{"formula": "aqueous-phase complexation reaction Nb(SO4)(OH)3(H2O)2 + HSO4⁻ + H⁺ ⇌ NbO(HSO4)(SO4)(H2O)3 + H2O", "case": "ligand, in any protonation state: sulfate", "xc": "r2SCAN-D4/SMD//B3LYP-D4 with 12 explicit outer waters", "remark": "not checked against measurements, and ωB97M-V/SMD's mean absolute error on binding constants is 2.5 log units", "log Keq at 25 °C": -8.0}